DFT results

Li2CsBr3 (Immm, orthorhombic); r2SCAN+rVV10; compression modulus: 21 GPa
ordered Sr0.5Ca0.5ZnSn (P-3m1, trigonal); DFT-r2SCAN; lightness (L*): 81; a*: -2; yellowness (b*): 13; C* value in CIELAB color space: 13
Ga2AuSc3 (P4/mmm, tetragonal); DFT-r2SCAN; compression modulus: 93 GPa
Y3Ni2Ge3 (Cmcm); DFT-r2SCAN; D(E_F): 0.30 per eV per atom
NpK4S5 (I4/m, tetragonal); r2SCAN+rVV10; centroid of the occupied S 3p PDOS (E_VBM = 0): -1.32 eV
ordered Ag3Ta0.5Nb0.5S4 (P-4m2, tetragonal); r2SCAN+rVV10; electron effective mass: 1.70 mₑ
Ga6Sr5 (Cmmm, orthorhombic); DFT-r2SCAN; compression modulus: 35 GPa
Al16Fe3La4 (P4/mmm, tetragonal); DFT-r2SCAN; lanthanum 5d density of states at the Fermi energy per eV per lanthanum atom: 0.32; lanthanum 4f density of states at the Fermi energy per eV per lanthanum atom: 0.071; iron 3d density of states at the Fermi energy per eV per iron atom: 0.74; aluminum 3p density of states at the Fermi energy per eV per aluminum atom: 0.16